Relaxed structures from a DFT study of Be on C's site in SiC (P63mc); 4H polytype, on the C site with 4 Si at 1.89 Å

They can include metastable forms, forms that only their symmetry keeps from distorting, and reference structures, such as a clean host or a free molecule. Many lattices were held, and may come from another functional. Learned potentials proposed many of the starting structures, and made any amorphous part.

A supercell with the defect (1 Be, 79 C and 80 Si atoms, charge +4), relaxed in r2SCAN:
160
Lattice="-6.1558 10.6622 0 7.6948 -2.6655 -10.0772 -12.3116 -5.3311 0" pbc="T T T"
Be 1.54 6.231 -8.813
C -6.165 -5.337 -8.2
C -3.07 -5.34 -8.199
C -7.71 -2.663 -8.197
C -4.617 -2.661 -8.19
C -1.536 -2.668 -8.19
C 1.539 -2.665 -8.189
C 4.618 -2.652 -8.199
C -9.288 0.015 -8.22
C -6.167 0.006 -8.194
C -3.078 0.004 -8.188
C -0.002 -0.008 -8.187
C 3.078 -0.006 -8.188
C 1.537 2.64 -8.191
C -7.694 2.682 -8.2
C -4.615 2.67 -8.193
C -1.528 2.67 -8.193
C -6.152 5.333 -8.188
C -3.066 5.335 -8.193
C 0.055 5.349 -8.219
Si 0 -3.553 -7.553
Si -4.613 -0.881 -7.553
Si -1.542 -0.888 -7.554
Si 1.533 -0.892 -7.553
Si -3.08 1.777 -7.554
Si -4.617 4.441 -7.553
Si -4.616 -5.975 -7.472
Si -6.157 -3.516 -7.544
Si -3.072 -3.518 -7.545
Si -7.667 -0.901 -7.546
Si 4.6 -0.878 -7.54
Si -9.073 1.739 -7.468
Si -6.128 1.773 -7.546
Si -0.009 1.754 -7.55
Si 3.077 1.758 -7.549
Si 1.537 4.337 -7.487
Si -1.568 4.422 -7.549
Si -7.676 4.458 -7.541
Si -3.107 7.101 -7.546
Si -0.163 7.066 -7.466
C -7.697 -6.219 -5.658
C -9.236 -3.556 -5.661
C -6.161 -3.55 -5.663
C -3.08 -3.551 -5.658
C -7.705 -0.883 -5.671
C -4.623 -0.887 -5.664
C -1.543 -0.89 -5.657
C 1.536 -0.89 -5.656
C -9.237 1.779 -5.65
C -6.157 1.78 -5.663
C -3.078 1.779 -5.664
C -0.002 1.772 -5.656
C -10.774 4.449 -5.66
C -7.692 4.445 -5.659
C -4.613 4.443 -5.663
C -1.531 4.447 -5.672
C -6.157 7.108 -5.658
C -3.078 7.11 -5.658
C -10.774 -0.899 -5.642
C -12.309 1.777 -5.65
Si -6.181 -5.317 -5.02
Si -7.701 -2.666 -5.033
Si -4.62 -2.659 -5.034
Si -1.536 -2.663 -5.041
Si -9.232 -0.018 -5.015
Si -6.154 0.004 -5.033
Si -3.083 0.001 -5.046
Si -0.005 -0.007 -5.045
Si 3.071 0.001 -5.039
Si 1.538 2.643 -5.025
Si -10.772 2.673 -5.024
Si -7.67 2.682 -5.017
Si -4.612 2.668 -5.035
Si -1.541 2.66 -5.043
Si -9.209 5.344 -5.022
Si -6.146 5.333 -5.038
Si -3.08 5.331 -5.037
Si -0.002 5.311 -5.017
Si -4.623 7.998 -5.04
Si -1.56 8.011 -5.02
C -7.696 -2.664 -3.15
C -4.621 -2.667 -3.152
C -6.16 -0.002 -3.151
C -3.085 -0.001 -3.153
C -10.772 2.666 -3.157
C -1.539 2.669 -3.153
C -6.155 5.324 -3.151
C -3.073 5.327 -3.153
C -9.227 -5.332 -3.149
C -10.772 -2.665 -3.144
C -12.31 0 -3.146
C -9.235 0 -3.146
C 0 -0.004 -3.129
C -13.845 2.662 -3.149
C -7.696 2.663 -3.145
C -4.618 2.663 -3.149
C -12.31 5.331 -3.147
C -9.237 5.327 -3.148
C -7.697 7.992 -3.135
C -4.614 7.992 -3.134
Si -10.754 -4.435 -2.553
Si -1.559 0.897 -2.56
Si -6.156 8.87 -2.567
Si -7.689 -4.437 -2.519
Si -12.312 -1.777 -2.521
Si -9.228 -1.777 -2.516
Si -6.158 -1.776 -2.52
Si -3.093 -1.776 -2.538
Si -13.851 0.884 -2.519
Si -10.771 0.888 -2.514
Si -7.691 0.886 -2.514
Si -4.625 0.889 -2.523
Si -6.153 3.547 -2.517
Si -15.377 3.555 -2.534
Si -12.308 3.555 -2.516
Si -9.231 3.55 -2.515
Si -3.083 3.551 -2.524
Si -10.772 6.221 -2.519
Si -7.693 6.202 -2.533
Si -4.615 6.2 -2.536
C -10.75 -4.432 -0.621
C -12.311 -1.776 -0.626
C -9.232 -1.777 -0.622
C -6.16 -1.778 -0.625
C -13.849 0.886 -0.625
C -10.771 0.889 -0.624
C -7.693 0.886 -0.623
C -4.618 0.885 -0.625
C -1.559 0.898 -0.623
C -9.233 3.548 -0.625
C -6.154 3.548 -0.622
C -3.078 3.547 -0.625
C -15.367 3.558 -0.635
C -12.305 3.554 -0.625
C -13.849 6.22 -0.624
C -10.772 6.218 -0.625
C -7.696 6.195 -0.633
C -4.614 6.195 -0.635
C -9.253 8.887 -0.636
C -6.154 8.87 -0.562
Si 0.001 0.052 -0.282
Si -16.838 2.61 -0.081
Si -7.785 7.94 -0.08
Si -7.694 -2.664 0.001
Si -13.849 -2.642 -0.016
Si -10.771 -2.639 -0.014
Si -12.306 0.007 -0.005
Si -9.231 0.004 -0.003
Si -6.161 -0.003 -0.002
Si -3.1 -0.006 -0.015
Si -13.827 2.659 -0.007
Si -10.769 2.663 0.001
Si -7.696 2.658 0
Si -4.62 2.66 -0.001
Si -15.367 5.328 -0.012
Si -12.309 5.329 -0.004
Si -9.247 5.313 -0.006
Si -6.157 5.311 -0.005
Si -3.066 5.317 -0.011
Si -10.796 7.989 -0.007
